Crystal	System	Functional	Remark	Effective co-ordination number of cation layer 7, counting inwards from the face whose vacuum level is higher	Effective co-ordination number of cation layer 8, counting inwards from the face whose vacuum level is higher
free-standing (110) slab of monoclinic (P21/c) Hf₀.₅Zr₀.₅O₂ with 8 cation layers	cations ordered in alternating Hf and Zr planes, 5 H₂O per surface, in-plane cell area 38 Å²	r2SCAN+rVV10	not checked against measurements; some molecules are loosely bound and turn easily; sensitive to the arrangement of H	6.8	6.6